Computed values

Q: What does r2SCAN+rVV10 give for the reaction Ru(tmm)(CO)3 → RuC7H6O3* (in which the surface's O-H bond parts; Ru(tmm)(CO)3 = tricarbonyl(trimethylenemethane)ruthenium) on hydroxylated monoclinic HfO2(-111), with 2.3 terminal OH and 2.3 bridging OH per nm² (1.31 nm² cell)?
A: The interatomic distance across the newly formed C–O bond in the relaxed product is 1.33 angstrom.